Calculated properties

According to optB88-vdW, SnGaRh6Ca2Ge2 in P-6m2 (remark: doubtful: it includes the strain energy of another functional's geometry) has an enthalpy of mixing ΔH_mix from the P-6m2 end members CaRh3GaGe and CaRh3SnGe of 9.851 meV/atom.